Simulation summary

CHGNet 0.3.0 (machine-learned potential) gives tetragonal Al₂InYAs₄ in P4/mmm a volume of 22 Å³ per atom.
PBE predicts that monoclinic AlZn in Cm ((001)-plane biaxial strain: +1%) has a lattice constant a of 9.471 Å, a lattice constant b of 2.861 Å, a lattice constant c of 7.938 Å, a density of 4.790 g/cm³, a mean distance to the nearest neighbour of 2.775 Å and a shortest distance from Zn to its first shell of neighbours of 2.768 Å.